DFT results

compound & symmetry & system & functional & result \\
\hline
Cr₅MnSi₂ & P4̄m2, tetragonal & - & SG4 & average DOS within approximately ±0.4 eV of the Fermi level 0.780 states/eV per atom \\
ZrNbAlC & P6̄m2, hexagonal & (112̄0) surface plane, 6.3 Å thick layer & SOGGA & calculated energy band gap 0.00 eV \\